GaAl2AsSb2 (space group P3m1), -2.25% biaxial strain in the (0001) plane, other dimensions held by SevenNet-0 (machine-learned potential) -> energy relative to the unstrained cell 10.37 meV/atom, mean in-plane stress, positive in tension -2.780 GPa